Computed values

[DFT-PBE] rock-salt LuTe (space group Fm-3m): mass density = 9.09 g/cm³, energy relative to competing phases = 62 meV atom⁻¹, atomisation energy per atom = 4.34 eV/atom, D(EF) = 0.60 per eV per atom
[DFT-r2SCAN] BaThAt6 (space group P1), ISPIN = 1: mass density = 6.08 g/cm³
[DFT-r2SCAN] EuPd2Sb (space group Fm-3m): mass density = 9.96 g/cm³, atomisation energy per atom = 3.95 eV/atom, D(EF) = 1.20 per eV per atom
[DFT-r2SCAN] A15 Ti3Pt: mass density = 8.82 g/cm³, energy relative to competing phases = -117 meV atom⁻¹, atomisation energy per atom = 5.63 eV/atom, D(EF) = 0.71 per eV per atom
[DFT-r2SCAN] LiNbN2 (space group P21/m): mass density = 5.05 g/cm³, energy relative to competing phases = 35 meV atom⁻¹, atomisation energy per atom = 5.50 eV/atom
[DFT-r2SCAN] Zr2TlGe2Te2 (space group I4/mmm): mass density = 7.69 g/cm³, energy relative to competing phases = 15 meV atom⁻¹, atomisation energy per atom = 4.44 eV/atom, D(EF) = 0.34 per eV per atom
[optB86b-vdW] AsSeI (space group R-3m): mass density = 5.37 g/cm³
[DFT-PBE] Ir3Pd2Si3 (space group Pbam): mass density = 12.87 g/cm³, energy relative to competing phases = 155 meV atom⁻¹, atomisation energy per atom = 5.88 eV/atom, D(EF) = 0.43 per eV per atom
[r2SCAN+rVV10] CsMgAs (space group P63/mmc): mass density = 3.76 g/cm³, atomisation energy per atom = 2.58 eV/atom
[DFT-r2SCAN] K2Li(BH4)(B12H12) (space group P1), no spin: mass density = 1.25 g/cm³, atomisation energy per atom = 4.17 eV/atom
[DFT-r2SCAN] YbMgGa (space group P-62m): mass density = 6.46 g/cm³, energy relative to competing phases = -54 meV atom⁻¹, atomisation energy per atom = 2.65 eV/atom, D(EF) = 1.09 per eV per atom
[r2SCAN+U] CoFeHTeO6 (space group Pc): mass density = 5.59 g/cm³
[DFT-r2SCAN] 2H-CuCrO2: mass density = 5.66 g/cm³, energy relative to competing phases = -50 meV atom⁻¹, atomisation energy per atom = 5.03 eV/atom
[DFT-r2SCAN] ZrCo (space group Cmcm), ISPIN = 1: mass density = 7.77 g/cm³, atomisation energy per atom = 5.38 eV/atom, D(EF) = 0.94 per eV per atom; vs experiment: ZrCo (Pm-3m): density 7.7 g/cm³
[r2SCAN+U] Mn2F3 (space group P-3m1): mass density = 3.93 g/cm³, energy relative to competing phases = 212 meV atom⁻¹
[DFT-PBE] K2PtAs2 (space group Cmcm): mass density = 4.82 g/cm³, energy relative to competing phases = -99 meV atom⁻¹, atomisation energy per atom = 3.15 eV/atom